{"compound": "Ag₃AsO₄", "space_group": "R3c", "method": "DFT (r2SCAN)", "per-axis rms displacement of Ag atoms from equilibrium at 298 K [Å]": 0.168, "per-axis rms displacement of As atoms from equilibrium at 298 K [Å]": 0.111, "per-axis rms displacement of O atoms from equilibrium at 298 K [Å]": 0.141}
{"compound": "MnAl2SeS3", "space_group": "P1", "method": "DFT (r2SCAN)", "per-axis rms displacement of Mn atoms from equilibrium at 298 K [Å]": 0.114, "per-axis rms displacement of Al atoms from equilibrium at 298 K [Å]": 0.099, "per-axis rms displacement of Se atoms from equilibrium at 298 K [Å]": 0.104, "per-axis rms displacement of S atoms from equilibrium at 298 K [Å]": 0.104}
{"compound": "CdZnS₂", "space_group": "Cm", "method": "DFT (r2SCAN)", "per-axis rms displacement of Cd atoms from equilibrium at 298 K [Å]": 0.124, "per-axis rms displacement of Zn atoms from equilibrium at 298 K [Å]": 0.113, "per-axis rms displacement of S atoms from equilibrium at 298 K [Å]": 0.105}
{"compound": "BiMn₃(BO₃)₄", "space_group": "C2", "method": "r2SCAN+U", "per-axis rms displacement of Bi atoms from equilibrium at 298 K [Å]": 0.078, "per-axis rms displacement of Mn atoms from equilibrium at 298 K [Å]": 0.067, "per-axis rms displacement of B atoms from equilibrium at 298 K [Å]": 0.073, "per-axis rms displacement of O atoms from equilibrium at 298 K [Å]": 0.087}
{"compound": "HfP₂S₆", "space_group": "R3", "method": "r2SCAN+rVV10", "per-axis rms displacement of Hf atoms from equilibrium at 298 K [Å]": 0.099, "per-axis rms displacement of P atoms from equilibrium at 298 K [Å]": 0.096, "per-axis rms displacement of S atoms from equilibrium at 298 K [Å]": 0.114}
{"compound": "GaPO₃S", "space_group": "P1", "method": "DFT (r2SCAN)", "per-axis rms displacement of Ga atoms from equilibrium at 298 K [Å]": 0.100, "per-axis rms displacement of P atoms from equilibrium at 298 K [Å]": 0.094, "per-axis rms displacement of O atoms from equilibrium at 298 K [Å]": 0.117, "per-axis rms displacement of S atoms from equilibrium at 298 K [Å]": 0.139}
{"compound": "KP", "space_group": "P212121", "method": "r2SCAN+rVV10", "per-axis rms displacement of K atoms from equilibrium at 298 K [Å]": 0.163, "per-axis rms displacement of P atoms from equilibrium at 298 K [Å]": 0.125}
{"compound": "Mg2Ge2As3P", "space_group": "C2", "method": "DFT (r2SCAN)", "per-axis rms displacement of Mg atoms from equilibrium at 298 K [Å]": 0.114, "per-axis rms displacement of Ge atoms from equilibrium at 298 K [Å]": 0.092, "per-axis rms displacement of As atoms from equilibrium at 298 K [Å]": 0.097, "per-axis rms displacement of P atoms from equilibrium at 298 K [Å]": 0.095}
{"compound": "CdIn4As4S", "space_group": "R3m", "method": "r2SCAN+rVV10", "per-axis rms displacement of Cd atoms from equilibrium at 298 K [Å]": 0.133, "per-axis rms displacement of In atoms from equilibrium at 298 K [Å]": 0.119, "per-axis rms displacement of As atoms from equilibrium at 298 K [Å]": 0.112, "per-axis rms displacement of S atoms from equilibrium at 298 K [Å]": 0.115}
{"compound": "AgV2O6", "space_group": "P-1", "method": "DFT (r2SCAN)", "per-axis rms displacement of Ag atoms from equilibrium at 298 K [Å]": 0.081, "per-axis rms displacement of V atoms from equilibrium at 298 K [Å]": 0.069, "per-axis rms displacement of O atoms from equilibrium at 298 K [Å]": 0.090}
{"compound": "AgCuIn₂Te₂Se₂", "space_group": "C2", "method": "r2SCAN+rVV10", "per-axis rms displacement of Ag atoms from equilibrium at 298 K [Å]": 0.174, "per-axis rms displacement of Cu atoms from equilibrium at 298 K [Å]": 0.153, "per-axis rms displacement of In atoms from equilibrium at 298 K [Å]": 0.127, "per-axis rms displacement of Te atoms from equilibrium at 298 K [Å]": 0.124, "per-axis rms displacement of Se atoms from equilibrium at 298 K [Å]": 0.124}
{"compound": "cinnabar (HgS)", "space_group": "P3₂21", "method": "r2SCAN+rVV10", "per-axis rms displacement of Hg atoms from equilibrium at 298 K [Å]": 0.138, "per-axis rms displacement of S atoms from equilibrium at 298 K [Å]": 0.125}
{"compound": "Ta₂O₅", "space_group": "Cm", "method": "DFT (r2SCAN)", "per-axis rms displacement of Ta atoms from equilibrium at 298 K [Å]": 0.062, "per-axis rms displacement of O atoms from equilibrium at 298 K [Å]": 0.082}
{"compound": "Al₅Sb₃Te₃", "space_group": "Pmm2", "method": "r2SCAN+rVV10", "per-axis rms displacement of Al atoms from equilibrium at 298 K [Å]": 0.112, "per-axis rms displacement of Sb atoms from equilibrium at 298 K [Å]": 0.104, "per-axis rms displacement of Te atoms from equilibrium at 298 K [Å]": 0.117}
{"compound": "Cu₂HgSnSe₂S₂", "space_group": "Fmm2", "method": "DFT (r2SCAN)", "per-axis rms displacement of Cu atoms from equilibrium at 298 K [Å]": 0.140, "per-axis rms displacement of Hg atoms from equilibrium at 298 K [Å]": 0.153, "per-axis rms displacement of Sn atoms from equilibrium at 298 K [Å]": 0.102, "per-axis rms displacement of Se atoms from equilibrium at 298 K [Å]": 0.110, "per-axis rms displacement of S atoms from equilibrium at 298 K [Å]": 0.109}
{"compound": "SrAg₂SnSe₂S₂", "space_group": "C2", "method": "r2SCAN+rVV10", "per-axis rms displacement of Ag atoms from equilibrium at 298 K [Å]": 0.166, "per-axis rms displacement of Sr atoms from equilibrium at 298 K [Å]": 0.141, "per-axis rms displacement of Sn atoms from equilibrium at 298 K [Å]": 0.109, "per-axis rms displacement of Se atoms from equilibrium at 298 K [Å]": 0.122, "per-axis rms displacement of S atoms from equilibrium at 298 K [Å]": 0.127}
{"compound": "BSeF", "space_group": "P3m1", "method": "r2SCAN+rVV10", "per-axis rms displacement of B atoms from equilibrium at 298 K [Å]": 0.110, "per-axis rms displacement of Se atoms from equilibrium at 298 K [Å]": 0.107, "per-axis rms displacement of F atoms from equilibrium at 298 K [Å]": 0.153}
{"compound": "ZnGeAsP", "space_group": "R3m", "method": "DFT (r2SCAN)", "per-axis rms displacement of Zn atoms from equilibrium at 298 K [Å]": 0.106, "per-axis rms displacement of Ge atoms from equilibrium at 298 K [Å]": 0.091, "per-axis rms displacement of As atoms from equilibrium at 298 K [Å]": 0.089, "per-axis rms displacement of P atoms from equilibrium at 298 K [Å]": 0.094}
{"compound": "MnInVF6", "space_group": "C2", "method": "r2SCAN+U", "per-axis rms displacement of Mn atoms from equilibrium at 298 K [Å]": 0.147, "per-axis rms displacement of In atoms from equilibrium at 298 K [Å]": 0.189, "per-axis rms displacement of V atoms from equilibrium at 298 K [Å]": 0.136, "per-axis rms displacement of F atoms from equilibrium at 298 K [Å]": 0.181}
{"compound": "BaNiAtO6", "space_group": "C2", "method": "r2SCAN+U", "per-axis rms displacement of Ba atoms from equilibrium at 298 K [Å]": 0.097, "per-axis rms displacement of Ni atoms from equilibrium at 298 K [Å]": 0.077, "per-axis rms displacement of At atoms from equilibrium at 298 K [Å]": 0.071, "per-axis rms displacement of O atoms from equilibrium at 298 K [Å]": 0.101}
{"compound": "ZnGa₂Se₃S", "space_group": "P1", "method": "DFT (r2SCAN)", "per-axis rms displacement of Zn atoms from equilibrium at 298 K [Å]": 0.110, "per-axis rms displacement of Ga atoms from equilibrium at 298 K [Å]": 0.099, "per-axis rms displacement of Se atoms from equilibrium at 298 K [Å]": 0.097, "per-axis rms displacement of S atoms from equilibrium at 298 K [Å]": 0.099}
{"compound": "BaAu₂SnSe₄", "space_group": "I222", "method": "r2SCAN+rVV10", "per-axis rms displacement of Ba atoms from equilibrium at 298 K [Å]": 0.153, "per-axis rms displacement of Au atoms from equilibrium at 298 K [Å]": 0.146, "per-axis rms displacement of Sn atoms from equilibrium at 298 K [Å]": 0.125, "per-axis rms displacement of Se atoms from equilibrium at 298 K [Å]": 0.137}
{"compound": "TmAgSe₂", "space_group": "P2₁2₁2₁", "method": "DFT (r2SCAN)", "per-axis rms displacement of Ag atoms from equilibrium at 298 K [Å]": 0.168, "per-axis rms displacement of Tm atoms from equilibrium at 298 K [Å]": 0.097, "per-axis rms displacement of Se atoms from equilibrium at 298 K [Å]": 0.100}
{"compound": "Mn₃WO₆", "space_group": "R3", "method": "r2SCAN+U", "per-axis rms displacement of Mn atoms from equilibrium at 298 K [Å]": 0.085, "per-axis rms displacement of W atoms from equilibrium at 298 K [Å]": 0.064, "per-axis rms displacement of O atoms from equilibrium at 298 K [Å]": 0.085}
{"compound": "BaMo₃(BO₃)₄", "space_group": "C2", "method": "r2SCAN+U", "per-axis rms displacement of Ba atoms from equilibrium at 298 K [Å]": 0.085, "per-axis rms displacement of Mo atoms from equilibrium at 298 K [Å]": 0.062, "per-axis rms displacement of B atoms from equilibrium at 298 K [Å]": 0.074, "per-axis rms displacement of O atoms from equilibrium at 298 K [Å]": 0.091}
{"compound": "Mg₂Zn₃SeS₄", "space_group": "I4̄m2", "method": "DFT (r2SCAN)", "per-axis rms displacement of Mg atoms from equilibrium at 298 K [Å]": 0.114, "per-axis rms displacement of Zn atoms from equilibrium at 298 K [Å]": 0.107, "per-axis rms displacement of Se atoms from equilibrium at 298 K [Å]": 0.110, "per-axis rms displacement of S atoms from equilibrium at 298 K [Å]": 0.097}
{"compound": "ZnSnAs₂", "space_group": "P4̄m2", "method": "r2SCAN+rVV10", "per-axis rms displacement of Zn atoms from equilibrium at 298 K [Å]": 0.117, "per-axis rms displacement of Sn atoms from equilibrium at 298 K [Å]": 0.101, "per-axis rms displacement of As atoms from equilibrium at 298 K [Å]": 0.101}
{"compound": "Zn₂MnSe₃", "space_group": "Cc", "method": "DFT (r2SCAN)", "per-axis rms displacement of Zn atoms from equilibrium at 298 K [Å]": 0.118, "per-axis rms displacement of Mn atoms from equilibrium at 298 K [Å]": 0.118, "per-axis rms displacement of Se atoms from equilibrium at 298 K [Å]": 0.104}
{"compound": "Ca₂MnGaS₅", "space_group": "Cmc2₁", "method": "DFT (r2SCAN)", "per-axis rms displacement of Ca atoms from equilibrium at 298 K [Å]": 0.111, "per-axis rms displacement of Mn atoms from equilibrium at 298 K [Å]": 0.097, "per-axis rms displacement of Ga atoms from equilibrium at 298 K [Å]": 0.096, "per-axis rms displacement of S atoms from equilibrium at 298 K [Å]": 0.099}
{"compound": "CrTiO₃", "space_group": "P1", "method": "r2SCAN+U", "per-axis rms displacement of Cr atoms from equilibrium at 298 K [Å]": 0.055, "per-axis rms displacement of Ti atoms from equilibrium at 298 K [Å]": 0.059, "per-axis rms displacement of O atoms from equilibrium at 298 K [Å]": 0.067}
{"compound": "Ag2CuAsO4", "space_group": "P1", "method": "DFT (r2SCAN)", "per-axis rms displacement of Ag atoms from equilibrium at 298 K [Å]": 0.139, "per-axis rms displacement of Cu atoms from equilibrium at 298 K [Å]": 0.111, "per-axis rms displacement of As atoms from equilibrium at 298 K [Å]": 0.093, "per-axis rms displacement of O atoms from equilibrium at 298 K [Å]": 0.126}
{"compound": "antiperovskite Co₃InN", "method": "DFT (r2SCAN)", "per-axis rms displacement of Co atoms from equilibrium at 298 K [Å]": 0.067, "per-axis rms displacement of In atoms from equilibrium at 298 K [Å]": 0.063, "per-axis rms displacement of N atoms from equilibrium at 298 K [Å]": 0.063}